Computed values

At the optB88-vdW//rev-vdW-DF2 level, SiH2I2* dissociation to SiHI2* + H* over Si-precovered, Si-terminated CoSi2(111) (16.1 adatoms/nm²) (cell cross-section 1.12 nm^2) (remark: the same calculation in rev-vdW-DF2 missed its lab check on clean surfaces' barriers; the clean surface's value is doubtful; it binds differently on the clean surface) shows an energy of the transition state less that on the clean surface, both relative to the gas of 0.22 eV.
At the r2SCAN with HSE06 band edges level, a Bi_As center in CuAu-I Ga0.5Al0.5As (ordered alloy, under the most favorable growth conditions for the defect, Δμ_Bi = 0 eV and Δμ_As = -0.85 eV relative to the elemental phases) (remark: not checked against measurements) shows a formation energy with Fermi level at valence band top (charge 0) of 0.67 eV and a formation energy with Fermi level in mid gap of 0.67 eV.
According to rev-vdW-DF2, the (001) face of AlCu in C2/m (outer planes as cut: AlCu/Al/Cu/Cu at depths of 0.0/0.1/1.3/1.4 Å, axes: 12.1 × 4.1 × 6.9 Å) (remark: not checked against measurements) has a work function of 4.09 eV.
According to HSE06, a Va_C center in 4H-SiC (k configuration on the C sublattice, M(q = 0) = 0 μ_B, M(q = -1) = 1 μ_B) (remark: one charge is never the lowest (negative U)) has a mass-weighted displacement ΔQ between the charge states (0/-1) of 2.25 amu^½ Å and a largest displacement of an atom between the charge states (0/-1) of 0.24 Å.